Computed values

Q: What does PBE+U give for the (1 1 0) thortveitite-type Mn₂V₂O₇ surface (15.3 Å thick) (remark: doubtful: it includes the strain energy of another functional's geometry)?
A: The surface energy γ is 0.50 J m-2.

Task: estimate the GGA-PBEsol result for HfCoNiSi₂ (I-4m2).
Answer: V/N 13.1 Å^3/atom

Q: What does GGA-PBE give for Na2TaNbO6 (R3)?
A: The theoretical largest Eg near the Fermi energy is 2.721 eV and the theoretical HOMO-LUMO energy gap ΔEHL is 2.721 eV.

Task: estimate the MACE-MPA-0 (machine-learned potential) result for Ga4Sb3P (P-43m).
Answer: V/N 27.3 Å^3/atom

Task: estimate the GGA-PBEsol result for Sb substituting for Pb (next to 1 Se and 5 Te) in Pb3SnSeTe3 (P4/mmm) (1 in 12) (remark: doubtful: it includes the strain energy of another functional's geometry).
Answer: substitution energy 0.86 eV

Task: estimate the GGA-PBE result for a V_Si (q = 0) center in Mg₂GeSiN₄ (Pc) (32-atom supercell, referenced to the pure elements) (remark: doubtful).
Answer: E_form 10.97 eV

Task: estimate the GGA-PBEsol result for a (100)-oriented film of MgAg₃ (thickness ~8 Å, Ca replacing the outermost Mg atoms) (remark: doubtful).
Answer: D(E) averaged from about 0.2 eV below to about 0.2 eV above EF 0.388 states/eV per atom

Task: estimate the GGA-PBEsol result for the (1 0 1) tetragonal BaFe₂As₂ surface (I4/mmm) (11.4 Å thick) (remark: doubtful: it includes the strain energy of another functional's geometry).
Answer: surface energy γ 1.34 J m-2